First-principles data

LDA gives SiO2 (P6422) (remark: doubtful) a harmonic average of the effective mass of holes over crystal directions of 2.876 mₑ.
PBE predicts that Sr3TiRuO7 (I4mm) has a spin polarization ratio near the Fermi energy of 4.60 %.
LDA gives CsBiF6 (#148) (remark: without LO-TO splitting) a highest optical phonon frequency at Γ of 545 cm⁻¹.
PBEsol gives TiAuCu2 (#123) a unit-cell parameter a of 3.151 angstrom, a unit-cell parameter c of 5.698 angstrom, a crystal density of 10.91 g/cm3 and an average nearest-neighbor distance of 2.634 angstrom.
rigid-ion Morse (force field) predicts that BaCaTi2O6 (Pmm2) (+1.5% uniaxial strain along [010]) (remark: doubtful) has a volume per atom of 12.2 Å3/atom.
PBE gives 3C-SiC (F-43m) a bulk modulus K of 212 GPa. In experiments on it, the bulk modulus is 218 GPa (3C, XRD).
LDA gives CdSnP2 (#160) (ε_[1-100] = -0.8%, uniaxial) a volume per atom of 24.6 Å3/atom.
PBE gives NaCl-type LaSb (biaxial ε_∥ = -2%, (001) plane) a mean density of states in a window of roughly ±0.2 eV centred on E_F of 0.145 states/eV per atom, an E_strained − E_unstrained of 13.11 meV per atom and an average in-plane stress (tensile positive) of -3.134 GPa.
PBEsol gives WCrO4 (#65) (remark: doubtful: the cell's symmetry or starting geometry may have kept it from a lower structure) a theoretical VBM–CBM gap of 0.00 eV.
PET-OMAD-S (machine-learned potential) gives CsRbH2 (#123) a formation energy per atom of -0.18 eV/atom.
PET-MAD-S 1.6+D3(BJ) (machine-learned potential) predicts that Bi3SbTe6 (R3m) has a volume per atom of 34.5 Å3/atom.
Tersoff (force field) predicts that GeSi3 (#10) (uniaxial ε_[100] = +1%, ε_⊥ = 0) has an E_strained − E_unstrained of 1.167 meV per atom and an axial stress under uniaxial loading (tensile positive) of 1.800 GPa.